First-principles data

We ran PBEsol on NiCu$_{2}$Sb$_{4}$ (C2/m) (remark: doubtful: the cells may differ in a second way, such as a distortion that only some of them made, so their differences needn't come from the stated change) and found that its near-Fermi-level density of states (DOS, window half-width ≈ 0.4 eV) is 0.458 states/eV per atom.